dimer-reconstructed Si(100)-(2×1) surface with each dimer atom capped by one H, etch step (*Ge)(*Si)(*SiH)SiH + F2(g) → (*Ge)(*Si)SiHF + *SiHF (F2 breaking the Si-Si dimer bond; Ge in place of one of the site's Si neighbours), 1.18 nm² cell | HSE06-D3(BJ)//r2SCAN+rVV10 (remark: not checked against measurements) | energy change from the separated reactants to the product: -7.71 eV | ΔE (separated reactants → product, best site): -7.78 eV
the reaction WOF4* + SiI3* → WOF3* + SiFI3* on Si-terminated tetragonal WSi2(112) | RPBE//rev-vdW-DF2 (remark: this method puts whole depositions too far uphill) | reaction energy with each species adsorbed separately: -0.36 eV
Ag(111) with 0.9 Br per nm² on its terrace, etch step *AgBr + *Br → AgBr2(g) (the Ag is an adatom, and takes Br from the terrace), 1.15 nm² cell | RPBE//r2SCAN+rVV10 (remark: not checked against measurements) | E_rxn to the adsorbed product state: 0.01 eV | reaction energy, final state the adsorbed product in its most stable form found: -0.18 eV
reaction of adsorbed cyclo[C(CHCH₂)CHCHCHCHCH] with adsorbed O to adsorbed cyclo[C(CHCH)CHCHCHCHCH] and OH on Mo(110) | r2SCAN+rVV10//rev-vdW-DF2 (remark: not checked against measurements) | reaction energy with each species adsorbed separately: 0.84 eV
clean (110) surface of tungsten, reaction [C3H8N]* + HfCl4 → Cl* + [C3H8N]HfCl3* at a full inhibitor layer of trimethylamine (bound by NMe3 → C3H8N* + ½ H2; 3.4 per nm²), 1.48 nm² cell | rev-vdW-DF2//r2SCAN+rVV10 (remark: not checked against measurements; a product has no bond to the surface, and might desorb) | reaction energy from the separated reactants to the adsorbed products: -0.55 eV
4H-SiC(0001) with a monolayer of H (one on each outermost Si atom), etch step (*C)2SiH2 + H(g) → (*C)SiH2• + *CH (H• breaking the Si-C back bond, from the C side; once the site has reacted with 1 H2), 0.98 nm² cell | RPBE//r2SCAN+rVV10 (remark: not checked against measurements; on the hexagonally stacked one of this polytype's two terraces; other bonds change too) | E_rxn (product minus isolated reactants): -0.33 eV
β-Si3N4(0001) with 6.0 NH2 and 6.0 NH per nm², etch step (*N)2(*NH)SiF + PF5(g) → (*N)2SiF2···*NH(PF4) (PF5 adding across the Si-N back bond (to *NH)), 1.50 nm² cell | HSE06-D3(BJ)//r2SCAN+rVV10 (remark: not checked against measurements; other bonds change too) | E_rxn (product minus isolated reactants): 3.88 eV
reaction Ru(acac)2(CO)2* → Ru(CH3C(O)CC(CH3)O)(acac)(CO)2* + H* on Ru/Si-terminated CsCl-type RuSi(110), acac: acetylacetonate | r2SCAN+rVV10//rev-vdW-DF2 (remark: this method puts whole depositions too far uphill) | reaction energy with each species adsorbed separately: -0.77 eV
H abstraction from adsorbed SiH₃OC(CH₃)(CHC(CH₃)(O)), giving SiH₂OC(CH₃)(CHC(CH₃)(O))* + H*, on Si-terminated CoSi₂(111) | RPBE//rev-vdW-DF2 (remark: not checked against measurements; a lower, chelated state may have been missed) | reaction energy with each species adsorbed separately: -0.95 eV
methylated a-SiO₂ (SiOCH model) with 2.8 Si-CH₃ and 1.4 OH per nm², reaction RuCpEt(CO)2 → Ru(C5H5)Et(CO)* + CO (RuCpEt(CO)2 = dicarbonyl(cyclopentadienyl)(ethyl)ruthenium) at a full inhibitor layer of (dimethylamino)trimethylsilane (bound by SiMe3(NMe2) + H* → SiC3H9* + C2H7N; 0.7 per nm²), 1.45 nm² cell | HSE06-D3(BJ)//r2SCAN+rVV10 (remark: not checked against measurements; one patch of a glass that a learned potential made; the slab may have a lower form) | reaction energy from the separated reactants to the adsorbed products: 1.36 eV
the reaction AlCpI2* → AlI2* + (Cp)* on Al/Ir-terminated IrAl(110) | optB88-vdW//rev-vdW-DF2 (remark: this method puts whole depositions too far uphill) | reaction energy with each species adsorbed separately: 0.22 eV
reaction CH3CH* → CH3C* + H* on Si-terminated ZrSi2(021) (axes c < a < b) | optB88-vdW//rev-vdW-DF2 (remark: not checked against measurements) | reaction energy with each species adsorbed separately: -0.22 eV
splitting of an adsorbed C₂H₆ molecule into 2 CH₃ adspecies on Rh(111) | optB88-vdW//rev-vdW-DF2 (remark: not checked against measurements) | reaction energy with each species adsorbed separately: 0.47 eV
the reaction CF3C(O)2CHC(CF3)O* → hfac* + O* on Ru(0001), hfac: hexafluoroacetylacetonate | optB88-vdW//rev-vdW-DF2 (remark: not checked against measurements) | reaction energy with each species adsorbed separately: -1.18 eV
BPSG oxide with atomic ratios B/Si = 3/14 and P/Si = 2/14 (simulation cell Si₂₈B₆P₄O₇₅), reaction B-O + H2O → B-OH + H-O of one molecule with one B-O bond, mean over 3 typical bonds | rev-vdW-DF2 on r2SCAN+rVV10 geometries (remark: the same calculation in r2SCAN+rVV10 missed its lab check on reaction energies; the glass is a bond-switching model) | reaction energy ΔE referenced to the isolated molecule and the bare glass, negative if favorable: -0.18 eV
the reaction Al(CH3)I* → AlI* + CH3* on Al/Sc-terminated Al3Sc(111) | r2SCAN+rVV10//rev-vdW-DF2 (remark: this method puts whole depositions too far uphill) | reaction energy with each species adsorbed separately: 0.28 eV
SiH₂N(CH₃)₂* → N(CH₃)₂* + SiH₂* step on the Ni-terminated (100) facet of δ-Ni₂Si, indexed with b < a < c | rev-vdW-DF2 (remark: not checked against measurements) | reaction energy with each species adsorbed separately: 0.54 eV
the reaction Ti(CH3CH(CH3)OH)(CH3CH(CH3)O)2N* → Ti(CH3CH(CH3)O)2N* + CH3CH(CH3)OH* on N/Ti-terminated TiN(100) | optB88-vdW//rev-vdW-DF2 (remark: this method puts whole depositions too far uphill) | reaction energy with each species adsorbed separately: 0.46 eV
elementary step *BOC(CH₃)(CHC(CH₃)(O)) → *acac + *B over Ir(111), acac: acetylacetonate | rev-vdW-DF2 (remark: not checked against measurements) | reaction energy with each species adsorbed separately: 0.95 eV
the reaction Al(N(CH3)2)Cl* → AlCl* + N(CH3)2* on Al-terminated Al3Ta(110) | r2SCAN+rVV10//rev-vdW-DF2 (remark: this method puts whole depositions too far uphill) | reaction energy with each species adsorbed separately: 0.79 eV
the reaction CH2CH* → C2H2* + H* on Mo/N-terminated β-Mo2N(001) | r2SCAN+rVV10//rev-vdW-DF2 (remark: not checked against measurements) | reaction energy with each species adsorbed separately: 0.01 eV
CH₃N(C)CH₂CCH₂(ads) → CH₃N(C)CH₂CCH(ads) + H(ads) on the Ni(111) surface | optB88-vdW//rev-vdW-DF2 (remark: not checked against measurements) | reaction energy with each species adsorbed separately: -0.68 eV
bare Cu(111), reaction RuO4 → RuO3* + O* at a full inhibitor layer of methanethiol (bound by MeSH → CH3S* + ½ H2; 6.1 per nm²), less one molecule per cell,, 1.48 nm² cell | rev-vdW-DF2//r2SCAN+rVV10 (remark: not checked against measurements; the inhibitors move aside, over an unknown barrier) | reaction energy from the separated reactants to the adsorbed products: -1.38 eV
otherwise bare Ge(001)-(2×1), reaction SiH3* → SiH2* + H* (decomposition of an adsorbed fragment; the group's H moves to a surface Ge atom that is bonded to its site, and its Si atom bonds to a surface Ge atom that is bonded to its site) at neighbouring atoms of two dimers in one row (Ge-SiH3 and Ge-H), 2.56 nm² cell | r2SCAN+rVV10 (remark: not checked against measurements) | E_rxn to the product, at the best site located: -0.20 eV
reaction TiCl₄* + H* → TiCl₃* + HCl* on Si-terminated C54-TiSi₂(111) | optB88-vdW//rev-vdW-DF2 (remark: this method puts whole depositions too far uphill) | reaction energy with each species adsorbed separately: 0.95 eV
OH-terminated amorphous Al₂O₃ (7.2 OH nm⁻²), reaction Mo(CO)6 → Mo(CO)5* + CO at a full inhibitor layer of iodoethane (bound by EtI + H* → C2H5* + HI; 4.5 per nm²), less one molecule per cell,, 1.11 nm² cell | optB88-vdW//r2SCAN+rVV10 (remark: not checked against measurements; one patch of a glass that a learned potential made; the slab has a lower form) | reaction energy from the separated reactants to the adsorbed products: 0.35 eV
OH-terminated amorphous HfO₂ (6.7 OH nm⁻²), reaction O-H* + HfCp(NMe2)3 → O-Hf(C5H5)(NMe2)2* + HNMe2 (HfCp(NMe2)3 = (cyclopentadienyl)tris(dimethylamido)hafnium) at a full inhibitor layer of 3-hexyne (bound by hexyne + H* → C6H11*; 2.5 per nm²), less one molecule per cell,, 1.19 nm² cell | optB88-vdW//r2SCAN+rVV10 (remark: not checked against measurements; includes a rearrangement of the surface; one patch of a glass that a learned potential made) | overall energy change of reaction from isolated reactants to isolated products: -1.66 eV
H-covered Ge(001)-2×1, with its top layer of Si, reaction H* + H* → H2(g) (recombinative desorption) with one atom from each of two neighbouring top atoms that aren't dimerised (SiH-H and SiH-H), 2.56 nm² cell | RPBE//r2SCAN+rVV10 (remark: not checked against measurements) | E_rxn to fully separated products: -0.03 eV | reaction energy ΔE before by-product desorption, products adsorbed: -0.03 eV | energy of desorption of the gaseous product: 0.01 eV
dissociation of adsorbed MoO₂Cl₂ into adsorbed MoOCl₂ and O on Mo/Si-terminated tetragonal MoSi₂(110) | RPBE//rev-vdW-DF2 (remark: this method puts whole depositions too far uphill) | reaction energy with each species adsorbed separately: -0.09 eV
H-passivated Si₀.₂₅Ge₀.₇₅(001)-2×1, except at the reaction site, reaction Ge2H6(g) → GeH3* + GeH3* (dissociative adsorption) at the two atoms of one dimer (bare Si and bare Si), 2.51 nm² cell | r2SCAN+rVV10 (remark: not checked against measurements; one random arrangement of the alloy; other bonds change too; the product isn't quite the equation's) | energy change on going from the separated reactants to the product: -1.29 eV
reaction RhCp(CO)2* + H* → Rh(CO)2* + CpH* on Si-terminated MnP-type RhSi(011) (axes b < a < c) | RPBE//rev-vdW-DF2 (remark: this method puts whole depositions too far uphill) | reaction energy with each species adsorbed separately: -1.25 eV
the reaction CH2NH2* → CHNH2* + H* on Al/Ni-terminated NiAl(110) | r2SCAN+rVV10//rev-vdW-DF2 (remark: not checked against measurements) | reaction energy with each species adsorbed separately: 0.15 eV